[PET-OMat-S+D3(BJ) (machine-learned potential)] ordered WS1.5Te0.5 (P2/m), atomically thin sheet, 1 layer: ΔH_f = -0.62 eV per atom
[r2SCAN meta-GGA] InNiO3 (Pnma): ΔH_f = -1.41 eV per atom
[r2SCAN meta-GGA] Br10CoY6 (P-1): ΔH_f = -1.91 eV per atom
[r2SCAN meta-GGA] Co4Ni4PdPt4 (I4/m) (remark: doubtful: it includes the strain energy of another functional's geometry): ΔH_f = -0.08 eV per atom
[DFT (PBEsol)] AgAlCd2S4 (I-42m): ΔH_f = -0.69 eV per atom
[SevenNet-0 (machine-learned potential)] Fe2NiZnN (P4/mmm): ΔH_f = -0.13 eV per atom
[DFT-LDA] ordered W0.5Mo0.5Ge (P-6m2) (remark: doubtful: it includes the strain energy of another functional's geometry): ΔH_f = 0.02 eV per atom
[HSE06 hybrid DFT] MgNi2Si2Y (P-3m1) (remark: doubtful: it includes the strain energy of another functional's geometry): ΔH_f = -0.67 eV per atom
[rev-vdW-DF2] Cl4Mg4SeTe (C2/m): ΔH_f = -1.61 eV per atom
[r2SCAN meta-GGA] Bi2Ge3O9 (P63/m) (remark: doubtful: it includes the strain energy of another functional's geometry): ΔH_f = -1.65 eV per atom
[DFT-LDA] La2O2Pd (I4/mmm) (remark: doubtful: it includes the strain energy of another functional's geometry): ΔH_f = -2.62 eV per atom
[HSE06 hybrid DFT] Pt4In (I4/m) (remark: doubtful: it includes the strain energy of another functional's geometry): ΔH_f = -0.36 eV per atom